With GGA-PBE, we obtain for In2AlGaS6 [R3] an orientationally averaged effective hole mass (harmonic average) of 0.661 mₑ.

With r²SCAN, we obtain for monoclinic Al4Ga4NP7 [Cm] an orientationally averaged effective hole mass (harmonic average) of 0.296 mₑ.

Calculations on hexagonal boron nitride (under biaxial strain of +1% in the (0001) plane) with rev-vdW-DF2 (remark: doubtful) yield an orientationally averaged effective hole mass (harmonic average) of 0.949 mₑ.

Calculations on rhombohedral CsKH6SnO6 [R3] (+3% equibiaxial strain in (0001), other strain components zero) with r²SCAN (remark: doubtful) yield an orientationally averaged effective hole mass (harmonic average) of 4.415 mₑ.

Calculations on K6ZnTe4 [P63mc] with GGA-PBE yield an orientationally averaged effective hole mass (harmonic average) of 0.798 mₑ, a VRH shear modulus G of 7.63 GPa, a VRH Young's modulus of 19.63 GPa, a c11 of 28.26 GPa and a c12 of 11.44 GPa.

Calculations on orthorhombic tin(IV) oxide (SnO2) [Pbcn] (keeping the TiO2 lattice) with GGA-PBE (remark: doubtful) yield an orientationally averaged effective hole mass (harmonic average) of 1.551 mₑ.

Calculations on orthorhombic TaBiBa2O6 [Amm2] (keeping the Pb2BiTaO6 lattice) with GGA-PBEsol (remark: doubtful) yield an orientationally averaged effective hole mass (harmonic average) of 0.197 mₑ.

With GGA-PBE, we obtain for monoclinic titanium orthosilicate (TiSiO4) [P2] (under biaxial strain of +2.4% in the (001) plane) (remark: doubtful) an orientationally averaged effective hole mass (harmonic average) of 2.019 mₑ.

Calculations on trigonal SnSiO4 [P-3m1] with r²SCAN yield an orientationally averaged effective hole mass (harmonic average) of 2.359 mₑ.

With GGA-PBE, we obtain for tetragonal Zr2SrBaO6 [P4/mmm] (+1.6% [100] uniaxial strain) (remark: doubtful) an orientationally averaged effective hole mass (harmonic average) of 1.265 mₑ.

Calculations on rhombohedral GaInO3 [R32] with GGA-PBE (remark: doubtful) yield an orientationally averaged effective hole mass (harmonic average) of 2.518 mₑ.

Calculations on cubic AgCu3Br4 [P-43m] with r²SCAN yield an orientationally averaged effective hole mass (harmonic average) of 0.673 mₑ.